Computed values

With r2SCAN, we obtain for IrRuGeSi (space group P21, monoclinic) a mean distance from the Ir site to its 13 nearest neighbours of 2.792 Å.